DFT results

At the PBEsol ΔSCF on r2SCAN+rVV10 geometries level, an N atom (bonded to 2 C, and to Si of the surface) of intact adsorbed pyridine on bare Si(111), with adatoms and rest atoms (2×2) (coverage 0.65 per nm²) (remark: not checked against measurements; the real surface's full reconstruction is left out) shows a core-level N 1s binding-energy shift (relative to N bonded to 2 C in gaseous pyridine) of -1.08 eV.
At the r2SCAN ΔSCF level, a pair made of a substitutional carbon impurity at the boron site and antisite nitrogen on the boron sublattice (CB–NB) in h-BN (at the measured lattice, charge -1, atom: N with 2 N at 1.45 to 1.46 Å, part of the defect) (remark: such values missed their lab check) shows a core-level N 1s binding-energy shift (relative to the perfect crystal) of -2.04 eV, an initial-state part of the N 1s shift (relative to the perfect crystal) of -1.21 eV and a final-state (screening) part of the N 1s shift (relative to the perfect crystal) of -0.83 eV.
At the RPBE ΔSCF on r2SCAN+rVV10 geometries level, an N atom (bonded to 3 Pt of the surface) of adsorbed atomic N on bare Pt(111) surface (coverage 0.94 × 10¹⁴ cm⁻²) (remark: not checked against measurements) shows a core-level N 1s binding-energy shift (relative to N bonded to 3 H in gaseous NH3, after adding the adsorbate-free surface's work function) of -2.47 eV.
According to RPBE ΔSCF on r2SCAN+rVV10 geometries, an N atom (in C5H16NSi2; bonded to H and 2 Si, and to Co of the surface) of reacted SiMe3(NHSiMe3) (split into C5H16NSi2 (on Co) and CH3 (on Co)) on bare Co(0001) surface (coverage 0.68 × 10¹⁴ cm⁻²) (remark: not checked against measurements; other products may be lower) has a core-level N 1s binding-energy shift (relative to N bonded to H and 2 Si in gaseous SiMe3(NHSiMe3), after adding the adsorbate-free surface's work function) of -0.39 eV.
According to PBEsol ΔSCF on r2SCAN geometries, N on O's site next to Ti on Hf's site in monoclinic HfO2 [P21/c] (charge -1, on the O site with 4 Hf at 2.14 to 2.25 Å, atom: N with 1 Ti at 1.94 Å and 3 Hf at 2.16 to 2.25 Å, part of the defect) (remark: such values missed their lab check) has a core-level N 1s binding-energy shift (relative to N on O's site at charge -1) of 0.20 eV.
According to RPBE ΔSCF on r2SCAN+rVV10 geometries, an N atom (in C6H18N3Sn; bonded to 2 C and Sn) of reacted Sn(NMe2)4 (split into C6H18N3Sn (on Ni and Si) and C2H6N (on Si)) on bare (010) surface of NiSi (space group Pnma, b < a and b < c) (coverage 0.44 × 10¹⁴ cm⁻²) (remark: not checked against measurements; the thin slab distorts; the surface is metastable, as it has a lower form; other products may be lower; a charge-transfer final state, so the main line may lie higher) has a core-level N 1s binding-energy shift (relative to N bonded to 2 C and Sn in gaseous Sn(NMe2)4, after adding the adsorbate-free surface's work function) of -0.79 eV.
At the PBEsol ΔSCF on r2SCAN+rVV10 geometries level, an N atom (in C7H12HfNO; bonded to 2 C and Hf; accepting an H bond from O) of the adsorbed product of the step O-Hf(C5H5)(NMe2)2* + H2O → O-Hf(C5H5)(NMe2)(OH)* + HNMe2 (earlier: HfCp(NMe2)3 binds at O-H and loses NMe2 as HNMe2) on hydroxylated (001) surface of monoclinic ZrO2 with 7.5 bridging OH groups per nm² (coverage 0.93 × 10¹⁴ cm⁻²) (remark: not checked against measurements; the product may have lower forms) shows a core-level N 1s binding-energy shift (relative to N bonded to 2 C and Hf in gaseous HfCp(NMe2)3, a mean over 3 such atoms) of -0.57 eV.
At the PBEsol ΔSCF on r2SCAN+rVV10 geometries level, an N atom (in a molecule with no bond to the surface; bonded to N and C) of intact adsorbed benzotriazole on (0001) face of beta-Si3N4 bearing 6.0 NH2 and 6.0 NH species per square nanometre (coverage 0.67 × 10¹⁴ cm⁻²) (remark: not checked against measurements; less sure, as electrons probably drifted into a level that the hole pulls down) shows a core-level N 1s binding-energy shift (relative to N bonded to N and C in gaseous benzotriazole) of -1.71 eV.
According to r2SCAN ΔSCF on r2SCAN+rVV10 geometries, an N atom (in C8H20N2Si; bonded to H, C and Si, and to Ru of the surface) of reacted SiH2(NHtBu)2 (split into C8H20N2Si (on O and Ru) and 2 × H (on Ru)) on O-precovered Ru(0001) (0.25 ML, hcp sites, 2×2) (coverage 0.57 × 10¹⁴ cm⁻²) (remark: not checked against measurements; other products may be lower) has a core-level N 1s binding-energy shift (relative to N bonded to H, C and Si in gaseous SiH2(NHtBu)2, after adding the adsorbate-free surface's work function) of -0.06 eV, an initial-state part of the N 1s shift (relative to N bonded to H, C and Si in gaseous SiH2(NHtBu)2, after adding the adsorbate-free surface's work function) of 2.60 eV and a final-state (screening) part of the N 1s shift (relative to N bonded to H, C and Si in gaseous SiH2(NHtBu)2, after adding the adsorbate-free surface's work function) of -2.66 eV.
According to r2SCAN ΔSCF on r2SCAN+rVV10 geometries, an N atom (bonded to 2 H and C, and to Ti of the surface) of intact adsorbed aniline on bare anatase-phase TiO2 (101) substrate (coverage 0.86 × 10¹⁴ cm⁻²) (remark: not checked against measurements) has a core-level N 1s binding-energy shift (relative to N bonded to 2 H and C in gaseous aniline) of 0.40 eV, an initial-state part of the N 1s shift (relative to N bonded to 2 H and C in gaseous aniline) of 1.86 eV and a final-state (screening) part of the N 1s shift (relative to N bonded to 2 H and C in gaseous aniline) of -1.46 eV.
At the PBEsol ΔSCF on r2SCAN+rVV10 geometries level, an N atom (bonded to C and W) of intact adsorbed W(NtBu)2(NMe2)2 on amorphous Al2O3 with 7.2 OH per nm² (coverage 0.45 per nm²) (remark: not checked against measurements; one small patch, and a learned potential made the glass; the surface is metastable, as it has a lower form; at best metastable, as a reacted form is lower) shows a core-level N 1s binding-energy shift (relative to N bonded to C and W in gaseous W(NtBu)2(NMe2)2) of 0.66 eV.
At the r2SCAN ΔSCF on r2SCAN+rVV10 geometries level, an N atom (in C2H6GaN; bonded to 2 C and Ga; accepting an H bond from O) of the adsorbed product of the step O-Ga(NMe2)2* + H → O-Ga(NMe2)* + HNMe2 (earlier: Ga(NMe2)3 monomer binds at O-H and loses NMe2 as HNMe2) on α-cristobalite SiO2(101) surface with 4.9 single silanol groups per nm² (coverage 0.61 × 10¹⁴ cm⁻²) (remark: not checked against measurements; the product may have lower forms) shows a core-level N 1s binding-energy shift (relative to N bonded to 2 C and Ga in gaseous Ga(NMe2)3) of 0.47 eV, an initial-state part of the N 1s shift (relative to N bonded to 2 C and Ga in gaseous Ga(NMe2)3) of 1.26 eV and a final-state (screening) part of the N 1s shift (relative to N bonded to 2 C and Ga in gaseous Ga(NMe2)3) of -0.79 eV.
At the r2SCAN ΔSCF on HSE06 geometries level, an N atom (bonded to 3 Ga at 1.85 Å; 0.0 Å from the defect's centre; 0.8 Å into the GaN from the interface) at an N dangling bond (backed by three Ga) (charge -1; 0.8 Å into the GaN from the interface) in a stack of SiO2/GaN(1-100) (remark: atoms' shifts narrowly missed their lab check; one small model of the interface) shows a core-level N 1s binding-energy shift (relative to the same atom without the defect) of -2.83 eV.
According to r2SCAN ΔSCF on r2SCAN+rVV10 geometries, an N atom (bonded to H and 2 C, and to Ir of the surface) of intact adsorbed HNEtMe on bare Ir(111) surface (coverage 0.98 × 10¹⁴ cm⁻²) (remark: not checked against measurements) has a core-level N 1s binding-energy shift (relative to N bonded to H and 2 C in gaseous HNEtMe, after adding the adsorbate-free surface's work function) of 0.65 eV, an initial-state part of the N 1s shift (relative to N bonded to H and 2 C in gaseous HNEtMe, after adding the adsorbate-free surface's work function) of 3.75 eV and a final-state (screening) part of the N 1s shift (relative to N bonded to H and 2 C in gaseous HNEtMe, after adding the adsorbate-free surface's work function) of -3.10 eV.
According to PBEsol ΔSCF on HSE06 geometries, an N atom (bonded to 4 Si at 1.79 to 1.93 Å; 4.4 Å from the defect's centre; 0.6 Å into the amorphous Si2N2O from the interface) at an N vacancy (charge +1; 3.2 Å into the amorphous Si2N2O from the interface) in a stack of Si2N2O on Si(001) (remark: atoms' shifts narrowly missed their lab check; one small model of the interface) has a core-level N 1s binding-energy shift (relative to the same atom without the defect) of 1.61 eV, an initial-state part of the N 1s shift (relative to the same atom without the defect) of 1.76 eV and a final-state (screening) part of the N 1s shift (relative to the same atom without the defect) of -0.15 eV.
According to HSE06 ΔSCF on r2SCAN+rVV10 geometries, an N atom (in a molecule with no bond to the surface; bonded to 2 C and Hf; one of 3 alike) of intact adsorbed HfCp(NMe2)3 on bare MgO(100) (coverage 0.71 per nm²) (remark: not checked against measurements) has a core-level N 1s binding-energy shift (relative to N bonded to 2 C and Hf in gaseous HfCp(NMe2)3, a mean over 3 such atoms) of 0.11 eV.
At the r2SCAN ΔSCF on r2SCAN+rVV10 geometries level, an N atom (in C6H17HfN2O; bonded to 2 C and Hf; one of 2 alike) of the adsorbed product of the step O-Hf(NEtMe)3* + H2O → O-Hf(NEtMe)2(OH)* + HNEtMe (earlier: Hf(NEtMe)4 binds at O-H and loses NEtMe as HNEtMe) on non-crystalline Ta2O5 carrying 4.7 OH per nm² of surface (coverage 0.79 × 10¹⁴ cm⁻²) (remark: not checked against measurements; one small patch, and a learned potential made the glass; the surface is metastable, as it has a lower form; the product may have lower forms) shows a core-level N 1s binding-energy shift (relative to N bonded to 2 C and Hf in gaseous Hf(NEtMe)4) of -0.68 eV, an initial-state part of the N 1s shift (relative to N bonded to 2 C and Hf in gaseous Hf(NEtMe)4) of 0.05 eV and a final-state (screening) part of the N 1s shift (relative to N bonded to 2 C and Hf in gaseous Hf(NEtMe)4) of -0.73 eV.
According to RPBE ΔSCF on r2SCAN+rVV10 geometries, an N atom (in C3H11AlN; bonded to 3 C and Al) of reacted AlH3(NMe3) (split into C3H11AlN (on Mo) and H (on Mo)) on bare Mo(110) (coverage 0.89 per nm²) (remark: not checked against measurements; other products may be lower; the hole is probably overscreened in this small cell) has a core-level N 1s binding-energy shift (relative to N bonded to 3 C and Al in gaseous AlH3(NMe3), after adding the adsorbate-free surface's work function) of 0.03 eV.
At the HSE06 ΔSCF on r2SCAN geometries level, a pair made of a substitutional boron impurity at the aluminum site and a substitutional zirconium impurity at the aluminum site (BAl–ZrAl) in 2H-AlN (charge +1, atom: N with 1 B at 1.68 Å, 2 Al at 1.94 to 1.95 Å and 1 Zr at 2.07 Å, 1.7 Å from the defect) (remark: such values missed their lab check) shows a core-level N 1s binding-energy shift (relative to the perfect crystal) of 0.68 eV.
According to r2SCAN ΔSCF on r2SCAN+rVV10 geometries, an N atom (bonded to 2 C and Ta, and to Ti of the surface; one of 2 alike) of intact adsorbed Ta(NtBu)(NEt2)3 on bare C54-TiSi2(001) (coverage 0.64 per nm²) (remark: not checked against measurements; the thin slab distorts; the surface is metastable, as it has a lower form; partly dissociated, with a bond stretched by over 18%; at best metastable, as a reacted form is lower; a bond of the surface opens) has a core-level N 1s binding-energy shift (relative to N bonded to 2 C and Ta in gaseous Ta(NtBu)(NEt2)3, after adding the adsorbate-free surface's work function) of -0.91 eV, an initial-state part of the N 1s shift (relative to N bonded to 2 C and Ta in gaseous Ta(NtBu)(NEt2)3, after adding the adsorbate-free surface's work function) of 1.11 eV and a final-state (screening) part of the N 1s shift (relative to N bonded to 2 C and Ta in gaseous Ta(NtBu)(NEt2)3, after adding the adsorbate-free surface's work function) of -2.02 eV.
According to PBEsol ΔSCF on HSE06 geometries, an N atom (bonded to 3 Si at 1.73 to 1.79 Å; 2.5 Å from the defect's centre; 3.2 Å into the amorphous Si3N4 from the interface) at interstitial O (charge -2; 2.6 Å into the amorphous Si3N4 from the interface) in a stack of SiO2/Si3N4 stack (remark: atoms' shifts narrowly missed their lab check; one small model of the interface) has a core-level N 1s binding-energy shift (relative to the mean line inside the amorphous Si3N4 without the defect) of -1.56 eV, an initial-state part of the N 1s shift (relative to the mean line inside the amorphous Si3N4 without the defect) of -1.57 eV and a final-state (screening) part of the N 1s shift (relative to the mean line inside the amorphous Si3N4 without the defect) of 0.01 eV.
According to RPBE ΔSCF on r2SCAN+rVV10 geometries, an N atom (in C12H30MoN4; bonded to C and Mo, and to W of the surface; one of 2 alike) of reacted Mo(NtBu)2(NMe2)2 (split into C10H24MoN3 (on W) and C2H6N (on W)) on bare W(110) surface (coverage 0.67 × 10¹⁴ cm⁻²) (remark: not checked against measurements; other products may be lower) has a core-level N 1s binding-energy shift (relative to N bonded to C and Mo in gaseous Mo(NtBu)2(NMe2)2, after adding the adsorbate-free surface's work function) of -0.35 eV.
According to r2SCAN ΔSCF on r2SCAN+rVV10 geometries, an N atom (bonded to 2 C and Hf, and to Si of the surface) of intact adsorbed Hf(NMe2)4 on Si0.5Ge0.5(100), with OH on each dimer's Si and H on its Ge, on alternate sides of the row (coverage 0.82 per nm²) (remark: not checked against measurements; one random arrangement of the alloy; at best metastable, as a reacted form is lower) has a core-level N 1s binding-energy shift (relative to N bonded to 2 C and Hf in gaseous Hf(NMe2)4) of 0.52 eV, an initial-state part of the N 1s shift (relative to N bonded to 2 C and Hf in gaseous Hf(NMe2)4) of 2.13 eV and a final-state (screening) part of the N 1s shift (relative to N bonded to 2 C and Hf in gaseous Hf(NMe2)4) of -1.61 eV.
At the r2SCAN ΔSCF on HSE06 geometries level, an N atom (bonded to 1 Al at 1.89 Å and 3 Ga at 1.95 to 1.96 Å; 3.2 Å from the defect's centre; 1.0 Å into the Al0.25Ga0.75N from the interface at the Ga face (0001) of GaN) at an N vacancy (charge 0; spin moment 1 μB; 1.6 Å into the GaN from the interface at the Ga face (0001) of GaN) in a stack of Al0.25Ga0.75N/GaN(0001) with the Al0.25Ga0.75N coherently strained to the substrate (remark: atoms' shifts narrowly missed their lab check; one small model of the interface; the alloy is an ordered stand-in; the mean of any spin-split line) shows a core-level N 1s binding-energy shift (relative to the same atom without the defect) of -0.21 eV.